When Cu2NiTe4 [Imma] is calculated with r2SCAN, the density of states at the Fermi level is 0.64 per eV per atom.
When ScPdAu [I4mm] is calculated with r2SCAN, the interband imaginary permittivity ε″ at 3 eV is 12 and the interband imaginary permittivity ε″ at 5 eV is 11.
When La2Pt6P [C2/m] is calculated with r2SCAN, the average Bader volume per La atom is 18.7 Å3, the average Bader volume per Pt atom is 19.5 Å3 and the average Bader volume per P atom is 13.3 Å3.
We ran r2SCAN on Pu3O4Te [P4/mmm] and found that its magnetization M is 1.75 μB per atom.
When Sc4MgRu3 [P4/mmm] is calculated with r2SCAN, the average Bader volume per Sc atom is 11.4 Å3, the average Bader volume per Mg atom is 22.8 Å3 and the average Bader volume per Ru atom is 25.8 Å3.
When LiNbSeS [P-3m1] is calculated with r²SCAN shifted to the HSE06 gap, the index of refraction at 589 nm for light polarized perpendicular to the c-axis is 5.21 and the index of refraction along c at a wavelength of 589 nm is 3.33.
When LiWMoO3(PO4)2 [Cm] is calculated with r²SCAN+U, the distance to the convex hull is 0.0 meV atom⁻¹ and the mass per unit volume is 4.41 g/cm3.
We ran r²SCAN+rVV10 on Na3Ce2TiSe6 [C2/m] and found that its magnetization M is 0.25 μB per atom.
We ran r2SCAN on Ca6In5Ge [Cmmm] and found that its density of states at the Fermi level is 0.40 per eV per atom.
We ran r²SCAN+rVV10 on Bi2CuF12 [P-1] and found that its magnetization M is 0.07 μB per atom.
When Tl2TiCl2F4 [C2/m] is calculated with r2SCAN, the electric field gradient Vzz at Tl is 5.94 ×10²¹ V/m², the asymmetry parameter of the electric field gradient at Tl is 0.83, the electric field gradient Vzz at Ti is 10.5 ×10²¹ V/m², the asymmetry parameter of the electric field gradient at Ti is 0.13, the magnitude of CQ(Ti) is 62.9 MHz and the highest NQR transition frequency for Ti is 13.5 MHz.
When Ba2Pd4GaAs3 [P-4m2] is calculated with r2SCAN, the magnitude of CQ(Ga) is 11.1 MHz and the highest NQR transition frequency for Ga is 5.57 MHz.
When K2Ta2O3F6 [Pnma] is calculated with r2SCAN, the avg. Bader charge (K) is 0.92 e, the avg. Bader charge (Ta) is 3.16 e, the avg. Bader charge (O) is -1.22 e and the avg. Bader charge (F) is -0.75 e.
When Ba2Mg5Zn5 [Pmmm] is calculated with r2SCAN, the CIE 1976 lightness is 84, the a* (CIELAB colour) is 1, the CIE 1976 b* coordinate is 0.00 and the metric chroma C*ab is 1.
We ran r2SCAN on La2B8O15 [P2/c] and found that its modulus of rigidity is 124 GPa, its Young's modulus (Y) is 304 GPa, its Poisson ratio is 0.23, its mass per unit volume is 4.62 g/cm3, its bulk modulus −V(∂P/∂V) is 189 GPa and its Ranganathan–Ostoja-Starzewski anisotropy index is 0.33.
We ran r2SCAN on La2Rh4GeSb3 [P-4m2] and found that its magnetization is 0.041 T and its spin polarisation P(EF) is 14 %.
When RbSbBrF3 [P-1] is calculated with r2SCAN, the K/G is 1.96, the longitudinal acoustic velocity is 2.63 km s⁻¹, the vt is 1.45 km s⁻¹, the average sound velocity is 1.61 km s⁻¹, the ΘD is 170 K and the minimum lattice thermal conductivity is 0.38 W/mK.
When PuHfO3 [Pnma] is calculated with r2SCAN, the density-of-states mass of conduction electrons is 2.6 m₀, the effective density of states in the conduction band at 300 K is 1.1e+20 cm⁻³, the separation between the lowest conduction band and the next one of the same spin is 0.00 eV, the effective mass (holes) is 13 m₀, the hole DOS mass mdh is 12 m₀ and the Nv at 300 K is 1.1e+21 cm⁻³.
When Ti5Sb3N [P63/mcm] is calculated with r2SCAN, the magnitude of CQ(N) is 0.223 MHz and the highest NQR transition frequency for N is 0.167 MHz.
When UPdSn [P63/mmc] is calculated with r2SCAN, the elastic stiffness constant C11 is 198 GPa, the elastic stiffness constant C12 is 92.4 GPa, the elastic stiffness constant C13 is 69.8 GPa, the elastic stiffness constant C33 is 151 GPa and the elastic stiffness constant C44 is 55.7 GPa.
When Ni3CuN [Pm-3m] is calculated with r2SCAN, the real part ε1 of the complex permittivity for 633 nm light is -1.1 and the imaginary part of the relative permittivity at 633 nm is 8.0.
We ran r2SCAN on FePd5Au6 [Immm] and found that its Fe magnetic moment is 3.58 Bohr magnetons.
When Ag4AlSn [P4/mmm] is calculated with r2SCAN, the nearest-neighbour Ag–Al distance is 2.71 Å, the nearest-neighbour Ag–Ag distance is 2.89 Å and the nearest-neighbour Ag–Sn distance is 3.07 Å.
We ran r²SCAN+rVV10 on Rb2NbCl4F2 [C2/m] and found that its heat of formation is -2.46 eV atom⁻¹.